## Y4AuZn2Al intermetallic (space group R-3m)
r²SCAN results
E_form: -0.56 eV atom⁻¹

## gold aluminum sulfide AuAlS2 (space group P63/mmc)
PBEsol+D3(BJ) results
mean atomic volume: 18.4 Å³/atom

## AuPt intermetallic (space group Pmmn)
HSE06 results
average DOS within approximately ±0.2 eV of the Fermi level: 0.554 states/eV per atom
average electron speed at the Fermi level: 5.516 10⁵ m/s

## ordered Sn1.5Si1.5Pb (space group P3m1), +0.5% (10-10) biaxial strain
PET-MAD-S 1.6+D3(BJ) (machine-learned potential) results
remark: without LO-TO splitting
top zone-centre optical mode: 330 cm⁻¹

## Ba3Se2Te (space group P-3m1)
LDA results
remark: without LO-TO splitting
top zone-centre optical mode: 151 cm⁻¹

## TiSiO4 (titanium orthosilicate) (space group Cmmm), P = 5 GPa
vdW-DF3-opt1 results
computed Eg^dir: 1.099 eV

## ZrWS2Se2 (space group P3m1)
r²SCAN+D3(BJ) results
E_form: -1.07 eV atom⁻¹

## niobium manganese germanide Nb2Mn3Ge (space group R-3m)
HISS results
computed Eg: 0.00 eV